1. neutral complex [Ru(NO3)3(H2O)3] in water, octahedral, doublet, ligand bound by 3 O; ligand, in any protonation state: nitrate: B3LYP-D4/C-PCM with 12 explicit outer waters average Ru–O(ligand) bond length 2.042 Å, Ru–water bond distance (avg.) 2.056 Å, number of H-bonds donated by the solute to the outer waters 5, H-bond count with outer waters (solute as acceptor) 5